We ran DFT-r2SCAN on orthorhombic Zr₃Ta₂Al in Cmmm, No. 65 and found that its electronic DOS in a window of about ±0.4 eV centered on the Fermi energy is 1.029 states/eV per atom and its highest phonon frequency at q = 0 for the cell used in the calculation is 306.8 cm⁻¹.
We ran TM on triclinic Hf₂Pt₂ZnHg in P1̄, No. 2 and found that its electronic DOS in a window of about ±0.4 eV centered on the Fermi energy is 0.399 states/eV per atom.
When Ir5Ni in P4/mmm is calculated with DFT-r2SCAN, the electronic DOS in a window of about ±0.4 eV centered on the Fermi energy is 1.005 states/eV per atom.
When tetragonal Nb₂VCuAu in I4mm, No. 107 is calculated with r2SCAN+SOC, the electronic DOS in a window of about ±0.4 eV centered on the Fermi energy is 0.669 states/eV per atom.